DFT results

[r²SCAN] perovskite RbYbF3: magnetisation μ0M = 0.013 T, spin polarisation P(EF) = -92 %
[r²SCAN+rVV10] orthorhombic BaEuMgBi2 in Cmc2_1: magnetisation μ0M = 0.46 T, spin polarisation P(EF) = 96 %